First-principles data

AlPbO$_3$ (P$\bar{3}$1m, trigonal)
functional: rev-vdW-DF2
calculated smallest direct gap: 0.216 eV

BaCaOS (P6$_3$mc, hexagonal)
functional: DD-RSH-CAM
calculated smallest direct gap: 5.669 eV

CaMg$_2$Te$_3$ (Immm, orthorhombic)
functional: hybrid DFT (HSE06)
calculated smallest direct gap: 2.415 eV

HfSnS$_4$ (C2/c, monoclinic)
functional: r2SCAN+rVV10
calculated smallest direct gap: 1.154 eV

NaAgF2 (P21/m)
functional: DD-RSH-CAM
calculated smallest direct gap: 6.118 eV

Na$_3$TeO$_3$F$_3$ (R3, rhombohedral)
functional: hybrid DFT (HSE06)
calculated smallest direct gap: 4.587 eV

MgCd$_2$WN$_4$ (I$\bar{4}$2m, tetragonal), on the lattice of MgZn2WN4
functional: BLYP
calculated smallest direct gap: 2.713 eV

GeSi$_2$ (P3m1, trigonal), -2.4% uniaxial strain along [0001]
functional: hybrid DFT (HSE06)
calculated smallest direct gap: 1.588 eV